Simulation summary

DFT (r2SCAN) run on Ru₂VTa in P4/mmm finished: atomic volume = 14.6 A^3/atom